crystal & system & theory & Wiberg bond index of the Mo–N bond to the leaving group & IAO-derived charge of the molybdenum center [e] & net atomic charge of the leaving N from IAO population analysis [e] & WBI(Mo–O, forming) \\
\hline
first transition state in the aqueous cleavage of the Mo-N bond of MoO2(OH)-NHMoO2OH (a cluster model of the oxidised surface of a nitride of Mo) by H2O2 (keeping its O-O bond) & 3 further explicit waters, etchant at 1 mol/L, a path on which the metal first binds the new group; at this point: Mo-O forms & ωB97M-V/SMD//B3LYP-D4 & 0.53 & 1.83 & -0.95 & 0.04 \\